| crystal | space group | theory | K_HSE06 [GPa] | shear modulus (HSE06) [GPa] | modulus of elasticity (HSE06) [GPa] |
|---|---|---|---|---|---|
| Zn₂SnSiAs₄ | No. 82 | HSE06 hybrid DFT | 68 | 40 | 101 |